Calculated properties

compound & case & theory & remark & result \\
\hline
an N dangling bond (backed by three Ga) with O in place of the N near the interface of SiO2 on the polar faces of GaN & 1.1 Å into the GaN from interface 2, the N face, (000-1), of GaN against SiO2 & DFT-HSE06 & one site in one model; not checked against measurements & passivation reaction energy (negative if exothermic) exchanging atoms with O2 molecules and N2 molecules (Fermi level at mid-gap of GaN) -4.41 eV \\
N dangling bond (backed by two Si) with O in place of the N near the interface of nitrided SiO2 on Si0.75Ge0.25(110) strained to Si & 0.2 Å from interface 2 on the Si$_{0.75}$Ge$_{0.25}$ side & DFT-HSE06 & one site in one model; the defect moves or rebonds away from this site; not checked against measurements & passivation reaction energy (negative if exothermic) exchanging atoms with O2 molecules and N2 molecules (Fermi level at mid-gap of Si0.75Ge0.25) -3.64 eV \\